Simulation summary

With HSE06, we obtain for Tl4Pt2S2TeSe (#8) (remark: doubtful) a theoretical minimum vertical band gap of 0.726 eV.

With HSE06+D3(BJ), we obtain for Sb2Se2Te (#160) (uniaxial strain ∥ [1-100]: +2.4%) a theoretical minimum vertical band gap of 0.405 eV, a strain energy E_s of 3.147 meV/atom and a σ (uniaxial, tension positive) of 1.728 GPa.

Calculations on Ba2Bi2O5 (#46) with PBEsol+D3(BJ) yield a theoretical minimum vertical band gap of 1.030 eV.

With PBE0-1/3, we obtain for Sr2SeH2 (#164) a theoretical minimum vertical band gap of 4.915 eV.

With HSE12, we obtain for Al3GaP3As (#25) a theoretical minimum vertical band gap of 2.458 eV.

Calculations on CsKScInCl6 (#146) with PBE0 yield a theoretical minimum vertical band gap of 4.627 eV.

With DD-r2SCANH, we obtain for Mg2H2O3 (#164) (under uniaxial strain of -3% in the [11-20] direction, other dimensions fixed) a theoretical minimum vertical band gap of 8.250 eV.

Calculations on B3As2Sb (#156) (under biaxial strain of -2.25% in the (10-10) plane) with GW (G0W0 from r2SCAN) yield a theoretical minimum vertical band gap of 2.212 eV.